crystal	symmetry	system	method	remark	result
ZrBi<sub>2</sub>	Pnnm, No. 58	-	r²SCAN+rVV10	-	magnetic moment per atom 0.00 μ_B/atom
B2 HfCo	-	-	r2SCAN meta-GGA	-	rigidity modulus 85 GPa; elastic modulus (E) 216 GPa
wurtzite-stannite Ag<sub>2</sub>HgSnS<sub>4</sub>(2 3 0) slab	-	-	r²SCAN+rVV10	-	specific surface energy 0.39 J/m²
polar orthorhombic hafnium oxide	Pca2<sub>1</sub>, No. 29	Cu<sub>i</sub>	the study of a defect (r²SCAN, against HSE06's band edges)	-	E<sub>form</sub> (mid-gap Fermi level, growth conditions favoring the defect) 3.63 eV; ΔE<sub>f</sub> of the interstitial (E<sub>F</sub> at mid-gap, μ of the pure element) 3.63 eV
Tl<sub>2</sub>MoOF<sub>5</sub>	I4mm, No. 107	-	HSE06+D3	-	computed band-gap energy 3.10 eV
Heusler Ni<sub>2</sub>ZrIn(1 1 0) slab	-	-	r2SCAN meta-GGA	on (110), N next to Zr, H to Ni and Zr	NH<sub>3</sub> dissociation barrier relative to the adsorbed molecule at the r2SCAN level 0.85 eV; E<sub>TS</sub> for NH<sub>3</sub> dissociation in r2SCAN -0.397 eV
GdCu<sub>2</sub>	Imma, No. 74	-	r2SCAN meta-GGA	-	volume 17.9 A^3/atom
TiMo<sub>5</sub>	C2/m, No. 12	-	r2SCAN meta-GGA	-	rigidity modulus 102 GPa; elastic modulus (E) 270 GPa